Simulation summary

B6Nb4Ta in Cmmm, #65 by r2SCAN -> colour CIELAB (L*) 77, colour CIELAB (a*) 1, colour CIELAB (b*) 4, colour CIELAB (C*) 4
Au2BiIn in Pmmn, #59 by r2SCAN -> states at the Fermi level per eV per atom of its element (Au 5d) 0.089, states at the Fermi level per eV per atom of its element (In 5s) 0.11, states at the Fermi level per eV per atom of its element (In 5p) 0.37, states at the Fermi level per eV per atom of its element (Bi 6s) 0.030, states at the Fermi level per eV per atom of its element (Bi 6p) 0.53
AgAuF3 in P2_1/c, #14 by r2SCAN -> electron mass (at 16° from [101]) 1.1 m_e, electron mass (at 24° from [10−1]) 2.8 m_e, electron mass (along b) 2.9 m_e
C3H5LiO4 in P2_1/c, #14 by r²SCAN+rVV10 -> bulk modulus 19 GPa